First-principles data

Task: estimate the DD-PBE0 on HSE06 geometries result for silver at the titanium position (Ag_Ti) in antiferrodistortive strontium titanium trioxide (charge -2, spin 1/2, about Ci symmetry, nucleus: Sr with 12 O at 2.54 to 3.13 Å, 3.41 Å from the atom with the most spin, mean of 4 alike) (remark: some of the distortion may be the host's own; the isotropic part lacks core polarization).
Answer: ⁸⁷Sr Fermi contact constant a 0.51 MHz and b(⁸⁷Sr) (hyperfine convention A∥ = a + 2b) -0.03 MHz

Q: What does DD-PBE0 on HSE06 geometries give for zirconium at the hafnium position adjacent to strontium at the hafnium position (Zr_Hf–Sr_Hf) in m-hafnium(IV) oxide (charge -1, spin 1/2, about C1 symmetry, nucleus: Sr with 7 O at 2.28 to 2.48 Å, part of the defect, 2.37 Å from the atom with the most spin) (remark: the isotropic part lacks core polarization)?
A: The ⁸⁷Sr Fermi contact constant a is -17.1 MHz and the b(⁸⁷Sr) (hyperfine convention A∥ = a + 2b) is -5.62 MHz.

Task: estimate the HSE06 result for La on Zr's site next to Sr on Hf's site in HfZrO4 (Pc) (polar orthorhombic phase, Hf and Zr in alternate (001) planes, charge 0, spin 1/2, about C1 symmetry, nucleus: Sr with 8 O at 2.31 to 3.11 Å, part of the defect, 5.73 Å from the atom with the most spin) (remark: the defect's images may have set the spin's place; the isotropic part lacks core polarization).
Answer: ⁸⁷Sr Fermi contact constant a 0.03 MHz and b(⁸⁷Sr) (hyperfine convention A∥ = a + 2b) -0.03 MHz

Q: What does HSE06 give for tantalum at the zirconium position adjacent to strontium at the zirconium position (Ta_Zr–Sr_Zr) in baddeleyite (zirconium(IV) oxide) (charge -2, spin 1/2, about C1 symmetry, nucleus: Sr with 7 O at 2.29 to 2.48 Å, part of the defect, 3.36 Å from the atom with the most spin) (remark: the isotropic part lacks core polarization)?
A: The ⁸⁷Sr Fermi contact constant a is -0.08 MHz and the b(⁸⁷Sr) (hyperfine convention A∥ = a + 2b) is -0.12 MHz.